DFT results

MgRhSi [Pnma] was studied in PBEsol, where its crystallographic density D_x equals 5.67 g/cm³ and its total DOS at the Fermi energy equals 0.38 per eV per atom.